DFT results

a Si DB (SiO2≡Si•) near the SiO2/strained Si0.75Ge0.25(110) interface (Si0.75Ge0.25 lattice-matched to Si) (1.4 Å into the amorphous SiO2 from interface 1, total charge 0, reaction: Si• + NH3 → Si-NH2 + H) was studied in HISS + transition-state theory with a kT/h prefactor (remark: one path at one site in one model; the bonds that change differ from those named; the released atom ends up bonded, not free; only one step of a longer route, starting from an intermediate; not checked against measurements), where its log10 of the zero-point-corrected reverse rate per second (at 125 °C) equals 5.8 and its log10 of the zero-point-corrected reverse rate per second (at 400 °C) equals 8.9.

O vacancy close to the Si(001)/HfSiO4 interface (7.1 Å into the amorphous HfSiO4 from interface 1, the upper (001) face of Si against HfSiO4, total charge +1, reaction: H in the O vacancy → the vacancy + H on a nearby anion) was studied in HISS + transition-state theory with a kT/h prefactor (remark: one path at one site in one model; the products have a lower arrangement; not checked against measurements), where its log10 of the zero-point-corrected reverse rate per second (at 125 °C) equals 7.3 and its log10 of the zero-point-corrected reverse rate per second (at 400 °C) equals 9.8.

Within r2SCAN+rVV10 + transition-state theory with a kT/h prefactor, an In dangling bond with two As and two O back-bonds close to the interface between Al2O3 and the In-terminated InAs(001) surface (1.0 Å into the InAs from interface 1, the upper cation-terminated (001) face of InAs against Al2O3, total charge 0, reaction: In• + NH3 → In-NH2 + H) (remark: one path at one site in one model; an end point may not be fully relaxed; may include a change elsewhere in the stack; the released atom ends up bonded, not free; not checked against measurements) is found to have a log10 of the zero-point-corrected reverse rate per second (at 125 °C) of 1.2 and a log10 of the zero-point-corrected reverse rate per second (at 400 °C) of 6.2.

Within r2SCAN+rVV10 + transition-state theory with a kT/h prefactor, a near-interface Si dangling bond with three Si back-bonds at HfO2/Si(001) (0.7 Å into the Si from interface 2, the lower (001) face of Si against HfO2, total charge 0, reaction: Si-H + NH3 → Si-NH2 + H2) (remark: one path at one site in one model; an end point may not be fully relaxed; more than one step, with one saddle converged; the products have a lower arrangement; not checked against measurements) is found to have a log10 of the zero-point-corrected reverse rate per second (at 125 °C) of -2.4 and a log10 of the zero-point-corrected reverse rate per second (at 400 °C) of 4.1.